With r²SCAN, we obtain for Ag3(AsF6)F6 [P-1, no. 2] a number of electrons in occupied 4d states per Ag atom of 9.2, an occupied Ag 4d band centre relative to the VBM of -2.82 eV, a number of electrons in occupied 4s states per As atom of 0.6, an occupied As 4s band centre relative to the VBM of -10.79 eV, a number of electrons in occupied 4p states per As atom of 0.9 and an occupied As 4p band centre relative to the VBM of -7.04 eV. With r²SCAN, we obtain for MnPt2Zn [I4/mmm, no. 139] a Mn-projected spin moment magnitude from a calculation with spin-orbit coupling of 4.01 Bohr magnetons. Calculations on inverse perovskite Ba3PbO [Pm-3m] with r²SCAN+rVV10 yield a number of electrons in occupied 5p states per Ba atom of 5.9, an occupied Ba 5p band center relative to the Fermi level of -14.19 eV, a number of electrons in occupied 6s states per Pb atom of 1.8, an occupied Pb 6s band center relative to the Fermi level of -7.87 eV, a number of electrons in occupied 6p states per Pb atom of 4.2 and an occupied Pb 6p band center relative to the Fermi level of -1.11 eV. Calculations on CuSnH2F8 [P-1, no. 2] with r²SCAN+rVV10 yield an on-site magnetic moment m_Cu of 0.78 Bohr magnetons. With r²SCAN+U, we obtain for TlSr2PuBr8 [P2/m, no. 10] a spin splitting between the valence band edges of 0.16 eV and an energy of the other spin channel's band edge above the conduction band minimum of 1.71 eV. Calculations on Sr6PdSb2 [P-62m] with r²SCAN+rVV10 yield a worst-axis resistivity scaling figure of merit ρ_0 × λ of 485 ×10⁻¹⁶ Ω m² and a transport spin polarization P_t of 13 %. Calculations on Sr2Rh5B4 [Fmmm, no. 69] with r²SCAN yield a Sr 4d partial density of states at the Fermi level per eV per Sr atom of 0.21, a Rh 4d partial density of states at the Fermi level per eV per Rh atom of 0.37 and a B 2p partial density of states at the Fermi level per eV per B atom of 0.43. With r²SCAN+rVV10, we obtain for AuAsTe [P-1, no. 2] a compression modulus of 35 GPa. Calculations on K2Zr(C2O4)3·2H2O [C2/c, no. 15] with r²SCAN + SOC yield an E_g (r2SCAN+SOC) of 3.15 eV. With r²SCAN+rVV10, we obtain for AuGeTe4 [C2/m, no. 12] a ΔH_f of 0.0 eV per atom. With r²SCAN, we obtain for HoPt4In [F-43m, no. 216] an average Bader volume of Ho of 14.9 Å3, an average Bader volume of Pt of 18.9 Å3 and an average Bader volume of In of 17.7 Å3. Calculations on ScMnCuSi2 [I-4m2, no. 119] with r²SCAN yield a μ_0M of 0.51 T and a DOS spin polarization at E_F of -32 %. With r²SCAN+U, we obtain for U2NpO6 [P-3m1, no. 164] a hole eff. mass (ab plane) of 3.6 mₑ and a hole mass parallel to the c-axis of 49 mₑ. With r²SCAN+rVV10, we obtain for Sr8As2N3 [C2/m, no. 12] an average Bader volume of Sr of 23.0 Å3, an average Bader volume of As of 57.3 Å3 and an average Bader volume of N of 23.4 Å3. With r²SCAN, we obtain for Hf3TaAl2C2 [P3m1, no. 156] a ⟨q_Bader⟩(Hf) of 1.54 e, a ⟨q_Bader⟩(Ta) of 1.07 e, a ⟨q_Bader⟩(Al) of -0.69 e and a ⟨q_Bader⟩(C) of -2.16 e. With r²SCAN, we obtain for Cu2IrO5 [C2/c] an elastic tensor component C44 of 54.8 GPa, an elastic tensor component C55 of 83.3 GPa, an elastic tensor component C66 of 46.3 GPa, an elastic tensor component C15 of 37.8 GPa, an elastic tensor component C25 of 21.4 GPa and an elastic tensor component C35 of -5.2 GPa. With r²SCAN, we obtain for MgSiB [R3m, no. 160] an absorption cross section per unit volume of a small sphere in water from 400 to 700 nm of 16 μm²/μm³ and an absorption cross section per unit volume of a small sphere in water from 700 to 1350 nm of 15 μm²/μm³. With r²SCAN, we obtain for Ti11Co4In9 [Cmmm, no. 65] a number of electrons in occupied 3d states per Ti atom of 2.9, an occupied Ti 3d band center relative to the Fermi level of -1.65 eV, a number of electrons in occupied 3d states per Co atom of 7.8, an occupied Co 3d band center relative to the Fermi level of -2.33 eV, a number of electrons in occupied 5s states per In atom of 1.1 and an occupied In 5s band center relative to the Fermi level of -6.46 eV. Calculations on Gd2OsIrP2O2 [P-4m2] with r²SCAN yield a calculated band gap of 0.0 eV. Calculations on CsRb2TlBr4 [P2/m, no. 10] with r²SCAN+rVV10 yield a G of 6.7 GPa, a modulus of elasticity of 17.8 GPa, a Poisson's ratio (μ) of 0.32, a density of 4.22 g/cm³, a modulus of hydrostatic compression of 16.6 GPa and an A^U of 5.9. Calculations on Ba2CuAuP2 [P-6m2] with r²SCAN+rVV10 yield an ε_2^inter(3 eV) of 8.5 and an ε_2^inter(5 eV) of 6.6. With r²SCAN, we obtain for NiRu4Ir4 [I4/mmm, no. 139] a reflectivity for light of wavelength 450 nm of 73 %, a reflectivity for light of wavelength 550 nm of 76 %, a reflectivity for light of wavelength 633 nm of 78 % and a reflectivity for light of wavelength 650 nm of 78 %. With r²SCAN, we obtain for MnCo4Zn2 [Cmmm, no. 65] an unscreened Drude plasma energy of 5.69 eV, a lowest-energy plasmon of 14.43 eV, a −ε_1/ε_2 at 633 nm of 0.33, an α_s (opaque sample) of 35 %, a visible transmittance T_vis at a film thickness of 10 nm of 24 % and a spectral width of the hyperbolic regime of 0.00 eV. Calculations on TiPd8 [I4/mmm] with r²SCAN (remark: metallic, and in good metals electrons carry most of the heat) yield a B/G of 3.14, a longitudinal wave velocity of 4.91 km s⁻¹, a S-wave velocity V_S of 2.32 km s⁻¹, a Debye velocity of 2.61 km s⁻¹, a T_D of 316 K and a theoretical minimum κ_L of 0.88 W/m-K.